DFT results

Cs2PtC2 (P-3m1, No. 164) | Boltzmann equation in the hybrid HSE06 | κ_C/(κ_P + κ_C) at 300 K (phonon BTE, HSE06) 2.27 % | κ_L anisotropy (max/min) at 300 K from the HSE06 phonon BTE 15.24 | κ_L along the lowest-κ direction at 300 K (HSE06, BTE) 1.02 W/m·K | mean frequency-normalised phonon linewidth at 300 K from HSE06 Boltzmann transport 2.84 % | HSE06 lattice thermal conductivity κ_lat at 300 K, averaged over x, y and z 5.9 W/m·K
MnAsO4 (P2_1/c, No. 14) | Boltzmann equation in the hybrid HSE06 | κ_C/(κ_P + κ_C) at 300 K (phonon BTE, HSE06) 17.57 % | mean relative phonon linewidth at 300 K (HSE06) 3.4 %
double perovskite Sr2ScSbO6 (P2_1/c, No. 14) | Boltzmann equation in the hybrid HSE06 | κ_C/(κ_P + κ_C) at 300 K (phonon BTE, HSE06) 13.69 % | maximum-to-minimum directional phonon thermal conductivity ratio at 300 K from HSE06 1.09 | phonon thermal conductivity κ_ph at 300 K in the direction of poorest heat conduction, calculated with HSE06 3.51 W/m·K | mean relative phonon linewidth at 300 K (HSE06) 2.5 % | average κ_L at 300 K (HSE06, BTE) 3.63 W/m·K
ScGa(BO3)2 (R-3, No. 148) | Boltzmann equation in the hybrid HSE06 | κ_C/(κ_P + κ_C) at 300 K (phonon BTE, HSE06) 3.00 % | κ_L anisotropy (max/min) at 300 K from the HSE06 phonon BTE 1.18 | κ_L along the lowest-κ direction at 300 K (HSE06, BTE) 12.27 W/m·K | mean frequency-normalised phonon linewidth at 300 K from HSE06 Boltzmann transport 1.20 % | HSE06 lattice thermal conductivity κ_lat at 300 K, averaged over x, y and z 13.78 W/m·K
α-Y2TiO5 | Boltzmann equation in the hybrid HSE06 | κ_C/(κ_P + κ_C) at 300 K (phonon BTE, HSE06) 8.22 % | κ_L anisotropy (max/min) at 300 K from the HSE06 phonon BTE 1.69 | κ_L along the lowest-κ direction at 300 K (HSE06, BTE) 5.77 W/m·K | mean frequency-normalised phonon linewidth at 300 K from HSE06 Boltzmann transport 2.11 % | average κ_L at 300 K (HSE06, BTE) 7.26 W/m·K | HSE06 mean lattice thermal conductivity κ_lat at 300 K including boundary scattering in 20 nm grains 2.9 W/m·K
ZrMoN2 (Pnma, No. 62) | Boltzmann equation in the hybrid HSE06 | κ_C/(κ_P + κ_C) at 300 K (phonon BTE, HSE06) 4.17 % | mean frequency-normalised phonon linewidth at 300 K from HSE06 Boltzmann transport 2.74 %
ordered InAs0.5P0.5 (P-4m2, No. 115) | Boltzmann equation in the hybrid HSE06 | κ_C/(κ_P + κ_C) at 300 K (phonon BTE, HSE06) 0.07 % | κ_L anisotropy (max/min) at 300 K from the HSE06 phonon BTE 1.07 | κ_L along the lowest-κ direction at 300 K (HSE06, BTE) 45.87 W/m·K | mean frequency-normalised phonon linewidth at 300 K from HSE06 Boltzmann transport 0.85 % | average κ_L at 300 K (HSE06, BTE) 47.99 W/m·K | HSE06 mean lattice thermal conductivity κ_lat at 300 K including boundary scattering in 20 nm grains 3.36 W/m·K
zinc-blende ZnS | Boltzmann equation in the hybrid HSE06 | κ_C/(κ_P + κ_C) at 300 K (phonon BTE, HSE06) 1.01 % | κ_L anisotropy (max/min) at 300 K from the HSE06 phonon BTE 1.00 | phonon thermal conductivity κ_ph at 300 K in the direction of poorest heat conduction, calculated with HSE06 35.4 W/m·K | mean frequency-normalised phonon linewidth at 300 K from HSE06 Boltzmann transport 1.93 % | average κ_L at 300 K (HSE06, BTE) 35.43 W/m·K; vs experiment: thermal conductivity = 26.6 W/(m K) (sphalerite)
HgGa4As4Se (R3m) | Boltzmann equation in the hybrid HSE06 | κ_C/(κ_P + κ_C) at 300 K (phonon BTE, HSE06) 1.94 % | κ_L anisotropy (max/min) at 300 K from the HSE06 phonon BTE 3.23 | κ_L along the lowest-κ direction at 300 K (HSE06, BTE) 2.31 W/m·K | mean frequency-normalised phonon linewidth at 300 K from HSE06 Boltzmann transport 1.54 % | HSE06 lattice thermal conductivity κ_lat at 300 K, averaged over x, y and z 5.74 W/m·K
CaV3O7 (Pnma, No. 62) | Boltzmann equation in the hybrid HSE06 | κ_C/(κ_P + κ_C) at 300 K (phonon BTE, HSE06) 9.09 % | mean frequency-normalised phonon linewidth at 300 K from HSE06 Boltzmann transport 1.52 %
β-Ga2Se3 (Cc) | Boltzmann equation in the hybrid HSE06 | κ_C/(κ_P + κ_C) at 300 K (phonon BTE, HSE06) 2.00 % | κ_L anisotropy (max/min) at 300 K from the HSE06 phonon BTE 1.45 | κ_L along the lowest-κ direction at 300 K (HSE06, BTE) 4.37 W/m·K | mean frequency-normalised phonon linewidth at 300 K from HSE06 Boltzmann transport 1.00 % | HSE06 lattice thermal conductivity κ_lat at 300 K, averaged over x, y and z 5.2 W/m·K; vs experiment: Ga2Se3 (sphalerite, F-43m): thermal conductivity = 0.51 W/(m K) (300 K, lattice part)
pyrophanite (MnTiO3) | Boltzmann equation in the hybrid HSE06 | κ_C/(κ_P + κ_C) at 300 K (phonon BTE, HSE06) 7.60 % | mean frequency-normalised phonon linewidth at 300 K from HSE06 Boltzmann transport 2.89 %
CdCoP2O7 (C2, No. 5) | Boltzmann equation in the hybrid HSE06 | κ_C/(κ_P + κ_C) at 300 K (phonon BTE, HSE06) 19.30 % | mean frequency-normalised phonon linewidth at 300 K from HSE06 Boltzmann transport 4.47 %
CaZnOS (P6_3mc, No. 186) | Boltzmann equation in the hybrid HSE06 | κ_C/(κ_P + κ_C) at 300 K (phonon BTE, HSE06) 1.83 % | κ_L anisotropy (max/min) at 300 K from the HSE06 phonon BTE 1.31 | κ_L along the lowest-κ direction at 300 K (HSE06, BTE) 5.49 W/m·K | mean frequency-normalised phonon linewidth at 300 K from HSE06 Boltzmann transport 1.75 % | HSE06 lattice thermal conductivity κ_lat at 300 K, averaged over x, y and z 6.6 W/m·K
CuPt-ordered Ga0.5Al0.5As (R3m, No. 160) | Boltzmann equation in the hybrid HSE06 | κ_C/(κ_P + κ_C) at 300 K (phonon BTE, HSE06) 0.18 % | κ_L anisotropy (max/min) at 300 K from the HSE06 phonon BTE 1.18 | κ_L along the lowest-κ direction at 300 K (HSE06, BTE) 39.24 W/m·K | mean frequency-normalised phonon linewidth at 300 K from HSE06 Boltzmann transport 0.32 % | HSE06 lattice thermal conductivity κ_lat at 300 K, averaged over x, y and z 44.04 W/m·K; vs experiment: Ga0.5Al0.5As (alloy, F-43m): thermal conductivity = 11 W/(m K) (alloy)
Lu2GeO5 (C2/c, No. 15) | Boltzmann equation in the hybrid HSE06 | κ_C/(κ_P + κ_C) at 300 K (phonon BTE, HSE06) 12.84 % | κ_L anisotropy (max/min) at 300 K from the HSE06 phonon BTE 1.38 | phonon thermal conductivity κ_ph at 300 K in the direction of poorest heat conduction, calculated with HSE06 2.67 W/m·K | mean frequency-normalised phonon linewidth at 300 K from HSE06 Boltzmann transport 2.22 % | average κ_L at 300 K (HSE06, BTE) 3.15 W/m·K
ZnO | Boltzmann equation in the hybrid HSE06 | κ_C/(κ_P + κ_C) at 300 K (phonon BTE, HSE06) 0.16 % | maximum-to-minimum directional phonon thermal conductivity ratio at 300 K from HSE06 1.05 | phonon thermal conductivity κ_ph at 300 K in the direction of poorest heat conduction, calculated with HSE06 55.77 W/m·K | mean relative phonon linewidth at 300 K (HSE06) 0.9 % | average κ_L at 300 K (HSE06, BTE) 56.70 W/m·K; vs experiment: thermal conductivity = 60 W/(m K) (wurtzite, 300 K)
Mg2GaSbN4 (Pmn2_1, No. 31) | Boltzmann equation in the hybrid HSE06 | κ_C/(κ_P + κ_C) at 300 K (phonon BTE, HSE06) 0.32 % | κ_L anisotropy (max/min) at 300 K from the HSE06 phonon BTE 1.53 | κ_L along the lowest-κ direction at 300 K (HSE06, BTE) 50.40 W/m·K | mean frequency-normalised phonon linewidth at 300 K from HSE06 Boltzmann transport 0.43 % | average κ_L at 300 K (HSE06, BTE) 63.40 W/m·K | HSE06 mean lattice thermal conductivity κ_lat at 300 K including boundary scattering in 20 nm grains 8.7 W/m·K
CuTaO3 (C2/m, No. 12) | Boltzmann equation in the hybrid HSE06 | κ_C/(κ_P + κ_C) at 300 K (phonon BTE, HSE06) 7.01 % | κ_L anisotropy (max/min) at 300 K from the HSE06 phonon BTE 2.73 | κ_L along the lowest-κ direction at 300 K (HSE06, BTE) 2.53 W/m·K | mean frequency-normalised phonon linewidth at 300 K from HSE06 Boltzmann transport 2.33 % | average κ_L at 300 K (HSE06, BTE) 4.33 W/m·K | HSE06 mean lattice thermal conductivity κ_lat at 300 K including boundary scattering in 20 nm grains 1.62 W/m·K
MnSb2O6 (P321) | Boltzmann equation in the hybrid HSE06 | κ_C/(κ_P + κ_C) at 300 K (phonon BTE, HSE06) 4.57 % | mean relative phonon linewidth at 300 K (HSE06) 1.0 %
Ga4GeSb2Te (I-42m) | Boltzmann equation in the hybrid HSE06 | κ_C/(κ_P + κ_C) at 300 K (phonon BTE, HSE06) 1.00 % | κ_L anisotropy (max/min) at 300 K from the HSE06 phonon BTE 1.12 | κ_L along the lowest-κ direction at 300 K (HSE06, BTE) 12.01 W/m·K | mean frequency-normalised phonon linewidth at 300 K from HSE06 Boltzmann transport 0.70 % | HSE06 lattice thermal conductivity κ_lat at 300 K, averaged over x, y and z 13.0 W/m·K
UTiNb2O10 (Fddd, No. 70) | Boltzmann equation in the hybrid HSE06 | κ_C/(κ_P + κ_C) at 300 K (phonon BTE, HSE06) 23.65 % | κ_L anisotropy (max/min) at 300 K from the HSE06 phonon BTE 1.42 | phonon thermal conductivity κ_ph at 300 K in the direction of poorest heat conduction, calculated with HSE06 2.79 W/m·K | mean frequency-normalised phonon linewidth at 300 K from HSE06 Boltzmann transport 3.17 % | average κ_L at 300 K (HSE06, BTE) 3.42 W/m·K
Ga4TiO8 (C2/m, No. 12) | Boltzmann equation in the hybrid HSE06 | κ_C/(κ_P + κ_C) at 300 K (phonon BTE, HSE06) 5.26 % | κ_L anisotropy (max/min) at 300 K from the HSE06 phonon BTE 3.34 | κ_L along the lowest-κ direction at 300 K (HSE06, BTE) 5.03 W/m·K | mean frequency-normalised phonon linewidth at 300 K from HSE06 Boltzmann transport 2.59 % | HSE06 lattice thermal conductivity κ_lat at 300 K, averaged over x, y and z 9.9 W/m·K
wurtzite BP | Boltzmann equation in the hybrid HSE06 | κ_C/(κ_P + κ_C) at 300 K (phonon BTE, HSE06) 0.00 % | κ_L anisotropy (max/min) at 300 K from the HSE06 phonon BTE 1.24 | κ_L along the lowest-κ direction at 300 K (HSE06, BTE) 408.07 W/m·K | mean frequency-normalised phonon linewidth at 300 K from HSE06 Boltzmann transport 0.10 % | HSE06 lattice thermal conductivity κ_lat at 300 K, averaged over x, y and z 472.3 W/m·K; vs experiment: BP (F-43m): thermal conductivity = 490 W/(m K)
ordered MgSe0.2S0.8 (I4/mmm, No. 139) | Boltzmann equation in the hybrid HSE06 | κ_C/(κ_P + κ_C) at 300 K (phonon BTE, HSE06) 6.75 % | κ_L anisotropy (max/min) at 300 K from the HSE06 phonon BTE 1.46 | κ_L along the lowest-κ direction at 300 K (HSE06, BTE) 5.33 W/m·K | mean frequency-normalised phonon linewidth at 300 K from HSE06 Boltzmann transport 2.44 % | average κ_L at 300 K (HSE06, BTE) 6.98 W/m·K | HSE06 mean lattice thermal conductivity κ_lat at 300 K including boundary scattering in 20 nm grains 3.11 W/m·K
CaBe2P2 (P-3m1, No. 164) | Boltzmann equation in the hybrid HSE06 | κ_C/(κ_P + κ_C) at 300 K (phonon BTE, HSE06) 0.51 % | κ_L anisotropy (max/min) at 300 K from the HSE06 phonon BTE 1.62 | κ_L along the lowest-κ direction at 300 K (HSE06, BTE) 17.15 W/m·K | mean frequency-normalised phonon linewidth at 300 K from HSE06 Boltzmann transport 0.63 % | HSE06 lattice thermal conductivity κ_lat at 300 K, averaged over x, y and z 24.28 W/m·K
LaYO2(O2) (Cm, No. 8) | Boltzmann equation in the hybrid HSE06 | κ_C/(κ_P + κ_C) at 300 K (phonon BTE, HSE06) 2.71 % | κ_L anisotropy (max/min) at 300 K from the HSE06 phonon BTE 1.38 | κ_L along the lowest-κ direction at 300 K (HSE06, BTE) 5.99 W/m·K | mean frequency-normalised phonon linewidth at 300 K from HSE06 Boltzmann transport 2.14 % | HSE06 lattice thermal conductivity κ_lat at 300 K, averaged over x, y and z 7.38 W/m·K
BeSnAsP (Cc, No. 9) | Boltzmann equation in the hybrid HSE06 | κ_C/(κ_P + κ_C) at 300 K (phonon BTE, HSE06) 0.10 % | κ_L anisotropy (max/min) at 300 K from the HSE06 phonon BTE 1.12 | κ_L along the lowest-κ direction at 300 K (HSE06, BTE) 28.89 W/m·K | mean frequency-normalised phonon linewidth at 300 K from HSE06 Boltzmann transport 0.37 % | HSE06 lattice thermal conductivity κ_lat at 300 K, averaged over x, y and z 30.9 W/m·K
NaLiGa2Si4O12 (C2) | Boltzmann equation in the hybrid HSE06 | κ_C/(κ_P + κ_C) at 300 K (phonon BTE, HSE06) 22.12 % | κ_L anisotropy (max/min) at 300 K from the HSE06 phonon BTE 1.72 | phonon thermal conductivity κ_ph at 300 K in the direction of poorest heat conduction, calculated with HSE06 2.56 W/m·K | mean frequency-normalised phonon linewidth at 300 K from HSE06 Boltzmann transport 4.66 % | average κ_L at 300 K (HSE06, BTE) 3.29 W/m·K
PbSc2Te4 (P2/m) | Boltzmann equation in the hybrid HSE06 | κ_C/(κ_P + κ_C) at 300 K (phonon BTE, HSE06) 8.40 % | κ_L anisotropy (max/min) at 300 K from the HSE06 phonon BTE 1.93 | κ_L along the lowest-κ direction at 300 K (HSE06, BTE) 0.84 W/m·K | mean relative phonon linewidth at 300 K (HSE06) 3.4 % | average κ_L at 300 K (HSE06, BTE) 1.26 W/m·K
Cu2MgSiSe4 (Pmn21) | Boltzmann equation in the hybrid HSE06 | κ_C/(κ_P + κ_C) at 300 K (phonon BTE, HSE06) 4.12 % | κ_L anisotropy (max/min) at 300 K from the HSE06 phonon BTE 1.28 | κ_L along the lowest-κ direction at 300 K (HSE06, BTE) 2.80 W/m·K | mean relative phonon linewidth at 300 K (HSE06) 2.6 % | average κ_L at 300 K (HSE06, BTE) 3.27 W/m·K
ZnGa2GeN4 (I-42m, No. 121) | Boltzmann equation in the hybrid HSE06 | κ_C/(κ_P + κ_C) at 300 K (phonon BTE, HSE06) 0.21 % | κ_L anisotropy (max/min) at 300 K from the HSE06 phonon BTE 1.04 | κ_L along the lowest-κ direction at 300 K (HSE06, BTE) 86.50 W/m·K | mean frequency-normalised phonon linewidth at 300 K from HSE06 Boltzmann transport 0.39 % | HSE06 lattice thermal conductivity κ_lat at 300 K, averaged over x, y and z 87.6 W/m·K